InF3 (space group R-3c), Sn substituting for In, 1 in 8 by GGA-PBEsol (remark: doubtful) => net spin moment of the cell 0.407 μB, largest spin moment on one atom 0.131 μB
monoclinic AlBN$_2$ (space group Cm, #8), N-site C (C$_{N}$) (4-fold site), on 1 of 16 sublattice sites by LAK => net spin moment of the cell 1 μB, largest spin moment on one atom 0.378 μB
tetragonal BaSrTi$_2$O$_6$ (BST 50/50) (space group I4mm, #107), Ti-site vanadium, on 1 of 6 sublattice sites by GGA-PBE (remark: doubtful: the moment doesn't fit the electron count, so bands are partly filled on this k-mesh) => net spin moment of the cell 0.871 μB, largest spin moment on one atom 0.708 μB
Al3GaP4 (space group P-43m), neutral P interstitial, 32-atom cell by r²SCAN => net spin moment of the cell 0.996 μB, largest spin moment on one atom 0.135 μB
trigonal Ga$_6$PAs$_5$ (space group P3m1, #156), Ga-site Si (Si$_{Ga}$) (site 4 of 6), on 1 of 18 sublattice sites by GGA-PBEsol (remark: doubtful: the moment doesn't fit the electron count, so bands are partly filled on this k-mesh) => net spin moment of the cell 0.557 μB, largest spin moment on one atom 0.039 μB
alpha-Si3N4 (space group P31c), O substituting for N (site 4 of 4), 1 in 16 by GGA-PBEsol (remark: doubtful) => net spin moment of the cell 0.073 μB, largest spin moment on one atom 0.001 μB
orthorhombic MgSiN2 (space group Pna21), neutral Mg vacancy, 32-atom cell by r²SCAN => net spin moment of the cell 2 μB, largest spin moment on one atom 0.380 μB
rhombohedral ZnCdSeTe (space group R3m, #160), neutral Cd vacancy (V$_{Cd}$), supercell of 28 atoms by r²SCAN (remark: doubtful: the moment doesn't fit the electron count, so bands are partly filled on this k-mesh) => net spin moment of the cell 0.593 μB, largest spin moment on one atom 0.103 μB